Computed values

Q: What does r2SCAN+rVV10//rev-vdW-DF2 give for the reaction SiIOH* → SiOH* + I* on Ru/Si-terminated CsCl-type RuSi(110) (remark: not checked against measurements)?
A: The ΔrE for separately adsorbed species is -0.47 eV.

Q: What does rev-vdW-DF2//r2SCAN+rVV10 give for the reaction [C4H10O3P]* + Mo(cht)(CO)3 → [C4H10O3P]Mo(cht)(CO)2* + CO (Mo(cht)(CO)3 = tricarbonyl(cycloheptatriene)molybdenum) at a full inhibitor layer of butylphosphonic acid (bound by BuPO3H2 + OH* → PC4H10O3* + H2O; 5.4 per nm²), less one molecule per cell, on amorphous Al₂O₃ surface bearing 7.2 OH groups per nm² (simulation cell cross-section 1.11 nm²) (remark: not checked against measurements; one patch of a glass that a learned potential made; the reference layer relaxed to a lower form; the separated products may be too high; the slab has a lower form)?
A: The overall reaction energy, separated reactants to separated products is 2.02 eV.

Task: estimate the rev-vdW-DF2 result for the reaction Mo(CO)* → Mo* + CO* on Mo(321) (remark: this method puts whole depositions too far uphill).
Answer: ΔrE for separately adsorbed species 0.22 eV

Q: What does RPBE//rev-vdW-DF2 give for the elementary step cyclo[C(CH₂CH₃)(SiCl)CHCHCHCH]* → C5H4Et* + SiCl* on the silicon-terminated CoSi₂(111) surface (remark: not checked against measurements)?
A: The ΔrE for separately adsorbed species is -0.53 eV.

Q: What does r2SCAN on r2SCAN+rVV10 geometries give for the reaction Ti-O + H2 → Ti-H + H-O of one molecule with one Ti-O bond in amorphous phase of TiO₂ (for one 1.82 Å Ti–O bond selected for low product energy, attacked Ti coordinated by 5 O, leaving O by 2 Ti, Ti–O–Ti angle 146°) (remark: the same calculation in r2SCAN+rVV10 missed its lab check on reaction energies; a learned potential made the glass; other bonds change too; the search is unsure in glasses with a metal; reducing the cations instead may be far more favourable; the attacked bond doesn't fully break)?
A: The ΔrE relative to the infinitely separated molecule and glass, negative if exoergic is 0.60 eV.

Q: What does optB88-vdW//r2SCAN+rVV10 give for the reaction MoO2Cl2 → MoO2Cl2* (in which the surface's O-Si bond parts) at a full inhibitor layer of (dimethylamino)trimethylsilane (bound by SiMe3(NMe2) → SiC3H9* + C2H6N*; 0.7 per nm²) on dried amorphous SiO2, with strained, exposed Si and 1.4 free OH per nm² (1.45 nm² cell) (remark: not checked against measurements; one patch of a glass that a learned potential made; the slab has a lower form)?
A: The adsorbed-product state energy with respect to the isolated reactants is -1.58 eV.

Q: What does r2SCAN+rVV10 give for the reaction Si-C + NH3 → Si-NH2 + H-C of one molecule with one Si-C bond in SiBCN (amorphous, 8 at% H, model formula Si₂₈B₂₄N₅₄C₈H₁₀) (attack on Si bonded to 3 N and 1 C, cleaving one typical 1.88 Å bond to C that carries 1 B and 3 Si, at 77°, 99° and 115° to that bond) (remark: this method missed its lab check on reaction energies; the glass is a bond-switching model; this glass's gap and easiest reactions may be those of defects; counted from a lower form of the glass)?
A: The ΔrE relative to the infinitely separated molecule and glass, negative if exoergic is -0.07 eV.

Task: estimate the rev-vdW-DF2//r2SCAN+rVV10 result for the reaction Cl* + H* → HCl(g) (recombinative desorption) at neighbouring atoms of two dimers in one row (Si-Cl and Si-H) on otherwise clean Si(001)-2×1 with one Ga atom occupying the closest equivalent top site that is not bonded to the site (periodic surface cell, 2.36 nm²) (remark: not checked against measurements).
Answer: reaction energy ΔEr to the isolated products 2.36 eV, energy change of reaction up to the adsorbed products 1.99 eV and desorption energy E_des (gaseous product) 0.38 eV

Task: estimate the optB88-vdW//rev-vdW-DF2 result for TaF₃* → TaF₂* + F* on the Al-terminated Al₃Ta(110) surface (remark: this method puts whole depositions too far uphill).
Answer: ΔrE for separately adsorbed species 0.30 eV

Task: estimate the optB88-vdW//rev-vdW-DF2 result for the reaction CHCHCHCCCHO* → CHCHCHCCCO* + H* on Ru(10-11) (remark: not checked against measurements).
Answer: ΔrE for separately adsorbed species 0.29 eV

Task: estimate the RPBE//rev-vdW-DF2 result for the surface reaction MoBr₄* + SiH₃* ⟶ MoBr₃* + SiH₃Br* on the Si-terminated tetragonal MoSi₂(112) slab (remark: this method puts whole depositions too far uphill).
Answer: ΔrE for separately adsorbed species -0.94 eV

Q: What does r2SCAN+rVV10 give for the reaction Si-O + H2O → Si-OH + H-O of one molecule with one Si-O bond in SiCO glass without hydrogen (carbon content 9 at.%, represented by Si₄₂C₁₀O₆₄) (one typical bond, r = 1.61 Å, θ(Si–O–Si) = 129°, nearest neighbors of attacked Si: 4 O, of leaving O: 2 Si) (remark: this method missed its lab check on reaction energies; the glass is a bond-switching model; the attacked bond doesn't fully break)?
A: The ΔrE relative to the infinitely separated molecule and glass, negative if exoergic is 0.32 eV.

Q: What does rev-vdW-DF2 give for CCHNCC* dissociation into CCHNC* and C* on Ni(111) (remark: not checked against measurements)?
A: The ΔrE for separately adsorbed species is 0.31 eV.

Task: estimate the r2SCAN+rVV10//rev-vdW-DF2 result for CHCHC* dissociation into C₂H₂* and C* on Pt(111) (remark: not checked against measurements).
Answer: ΔrE for separately adsorbed species -0.22 eV

Task: estimate the rev-vdW-DF2//r2SCAN+rVV10 result for the reaction pyrrole → NC4H4* + H* (by N-H scission, with the H going to the surface's N) on bare TiN(100) (1.16 nm² cell) (remark: not checked against measurements).
Answer: adsorbed-product state energy with respect to the isolated reactants -0.33 eV

Task: estimate the RPBE//rev-vdW-DF2 result for the surface reaction SiH₄(ads) + F(ads) → SiH₃(ads) + HF(ads) on W(110) (remark: not checked against measurements).
Answer: ΔrE for separately adsorbed species 1.08 eV